We ran vdW-DF2 on TiCu2Al (Fm-3m) and found that its N(E) within ~0.4 eV of EF is 0.487 states/eV per atom.
We ran PBEsol on a neutral Sn-on-Au antisite defect (Sn_Au) (next to 1 Au, 1 In and 6 Sn) in trigonal Sn2In3Au4Sb (P3m1, trigonal) (30-atom simulation cell) and found that its N(E) within ~0.4 eV of EF is 0.380 states/eV per atom.
When Pb substituting for Sb in ZrRuSb (F-43m) (25% Pb) is calculated with HSE06, the N(E) within ~0.4 eV of EF is 0.954 states/eV per atom.
When Pt substituting for Ir in Rb3IrO4 (I4/mmm) (1 in 4) is calculated with PBEsol, the N(E) within ~0.4 eV of EF is 0.405 states/eV per atom, the spin polarisation in the vicinity of the Fermi level is 82.98 % and the highest spin moment of any atom is 0.892 μ_B.
When a neutral vacant Cr site (Va_Cr) in orthorhombic Al4CrHf (Pmma, orthorhombic) (24-atom simulation cell) is calculated with r2SCAN+rVV10, the N(E) within ~0.4 eV of EF is 0.464 states/eV per atom, the spin polarisation in the vicinity of the Fermi level is -6.70 %, the total magnetic moment per cell is 6.587 μ_B and the highest spin moment of any atom is 2.313 μ_B.
We ran r2SCAN+SOC on Rh3Cu (P-6m2) and found that its N(E) within ~0.4 eV of EF is 1.419 states/eV per atom.
We ran BLYP on a Si substitutional on Ge (Si_Ge) in trigonal TaGe2 (P3_212, trigonal) (1 of 18 replaced) and found that its N(E) within ~0.4 eV of EF is 0.319 states/eV per atom.
We ran PBEsol on a Re substitutional on Ru (Re_Ru) in pyrochlore Ru2Ca2O7 (1 of 8 replaced) (remark: doubtful: two programs disagree under PBEsol) and found that its N(E) within ~0.4 eV of EF is 0.493 states/eV per atom, its total magnetic moment per cell is 0.993 μ_B and its highest spin moment of any atom is 0.822 μ_B.
When an Al substitutional on Pt (Al_Pt) in hexagonal PtLaAs (P6_3/mmc, hexagonal) (1 of 8 replaced) is calculated with AM05, the N(E) within ~0.4 eV of EF is 0.514 states/eV per atom.
When the neutral H interstitial (H_i) in cubic PdCo3N (Pm-3m, cubic) (35-atom simulation cell) is calculated with N12, the N(E) within ~0.4 eV of EF is 1.200 states/eV per atom, the spin polarisation in the vicinity of the Fermi level is -56.19 %, the total magnetic moment per cell is 33.07 μ_B and the highest spin moment of any atom is 1.480 μ_B.
We ran PBEsol on orthorhombic Ni2PtFe2Mn (Pmmm, orthorhombic) and found that its N(E) within ~0.4 eV of EF is 0.950 states/eV per atom and its highest spin moment of any atom is 2.928 μ_B.
When a vanadium substitutional on Ga in MAX-phase GaTi2C (doped with 12.5% vanadium) is calculated with PBEsol, the N(E) within ~0.4 eV of EF is 0.517 states/eV per atom, the spin polarisation in the vicinity of the Fermi level is 7.11 %, the total magnetic moment per cell is 1.946 μ_B and the highest spin moment of any atom is 1.409 μ_B.